Simulation summary

| Formula | Space group | Case | Functional | Remark | Result |
|---|---|---|---|---|---|
| amorphous GaZnO_x (Ga/Zn = 5/1) | - | O atom (bonded to 3 Ga at 1.78 to 1.92 Å), defect-free quenched configuration #5 | LAK on r2SCAN geometries | such values missed their lab check; a learned potential made the glass | NQCC C_Q for ¹⁷O 4.18 MHz |
| 4H-SiC | - | vanadium on the silicon site neighboring boron on the silicon site, 4H polytype, charge -1, spin 1/2, on the hexagonal site of Si and the quasi-cubic site of Si, about C1 symmetry, nucleus: Si with 4 C at 1.85 to 1.89 Å, 3.11 Å from the atom with the most spin | DD-PBE0 on HSE06 geometries | - | N↑ − N↓ in the atom's Voronoi cell 0.011 electrons |
| cadmium telluride (CdTe) | F-43m | sheared along [1-10] on (110), cell otherwise free to relax | HSE06 on r2SCAN geometries | past the first instability in r2SCAN; on a coarse k-mesh that may miss the band edges | band-gap energy at the highest point of the r2SCAN stress–strain curve 0.00 eV |
| tungsten silicide (W5Si3) | I4/mcm | W5Si3 prototype, [110] tensile loading, all other stresses zero | GGA-PBEsol | past the first instability in r2SCAN | tensile stress (true) at 12.5% extension 27.0 GPa; tensile stress (true) at 15% extension 27.7 GPa; tensile stress (true) at 17.5% extension 27.6 GPa; tensile stress (true) at 20% extension 26.8 GPa |